Computed values

At the r2SCAN+rVV10 level, free-standing monolayer MoS2 (2H) under 2% biaxial tension shows a computed band gap of 1.29 eV.
According to HSE06 on r2SCAN geometries, an ordered alloy with scandium at a site fraction x = 1/8 on the gallium sublattice of GaAs in F4̄3m (cell formula Ga₇ScAs₈, SG F4̄3m, charge 0, tensile axis [111], other σij = 0) (remark: on a coarse k-mesh that may miss the band edges) has a band gap (from the highest filled to the lowest empty level, so zero if the guest adds carriers, at r2SCAN's highest stress) of 0.37 eV.
According to HSE06, free-standing monolayer WSi2N4 has a computed band gap of 2.64 eV.
At the HSE06 on r2SCAN geometries level, GaN in P6₃mc (wurtzite-type, compressed along [21̄1̄0] with transverse and shear stresses relaxed to zero) (remark: past the first instability in r2SCAN; on a coarse k-mesh that may miss the band edges) shows a band gap (at r2SCAN's highest stress) of 0.00 eV.
According to r²SCAN, ZnO in P63mc (wurtzite structure, in tension along [0001], other stresses relaxed) (remark: on a k-mesh that may miss the band edges) has a computed band gap (at 0% tensile strain) of 1.23 eV, a computed band gap (at 1% tensile strain) of 1.21 eV, a computed band gap (at 2.5% tensile strain) of 1.17 eV, a computed band gap (at 5% tensile strain) of 1.09 eV, a computed band gap (at 7.5% tensile strain) of 0.99 eV and a computed band gap (at 10% tensile strain) of 0.87 eV.
According to PBEsol, the Σ15 (5-12)[11-2] symmetric tilt grain boundary in rock-salt MgO (remark: from thin grains and few k-points, so it can be tenths of an eV off) has a computed band gap of 3.23 eV.
According to PBEsol, the (1̄03) twin plane in monoclinic HfO₂ (remark: from thin grains and few k-points, so it can be tenths of an eV off; the two grains' band edges are offset, which narrows the gap; a lower structure may exist; may depend on the cell's size) has a computed band gap of 3.73 eV.
At the r²SCAN level, cleavage on the (110) plane of GaP in F-43m (cut between atomic planes 1.93 Å apart, with Ga and P outermost on both sides) (remark: on a k-mesh that may miss the band edges) shows a computed band gap (at a rigid opening of 1.4 Å) of 1.08 eV, a computed band gap (at a rigid opening of 1.9 Å) of 0.88 eV, a computed band gap (at a rigid opening of 2.6 Å) of 0.80 eV and a computed band gap (at a rigid opening of 3.6 Å) of 0.79 eV.
At the r²SCAN level, the Σ83 (119)[1-10] symmetric tilt grain boundary in diamond-cubic Si (remark: from thin grains and few k-points, so it can be tenths of an eV off; a lower structure may exist; may depend on the cell's size) shows a computed band gap of 1.08 eV.
According to HSE06 on r2SCAN geometries, C in Fd3̄m ((111)[112̄] shear at a constant hydrostatic pressure of 8 GPa, other stress components relaxed, stress and strain relative to the hydrostatic state) (remark: on a coarse k-mesh that may miss the band edges) has a band gap (at r2SCAN's highest stress) of 0.00 eV.
According to HSE06, the (02-21) twin boundary in corundum Al2O3 (remark: from thin grains and few k-points, so it can be tenths of an eV off) has a computed band gap of 6.89 eV, a highest occupied level relative to the bulk valence band maximum of 0.26 eV and a lowest empty level relative to the bulk conduction band minimum of -0.99 eV.
According to PBEsol, the Σ5 (210)[001] symmetric tilt grain boundary in rutile SnO2 (remark: from thin grains and few k-points, so it can be tenths of an eV off; the two grains' band edges are offset, which narrows the gap; may depend on the cell's size) has a computed band gap of 0.86 eV.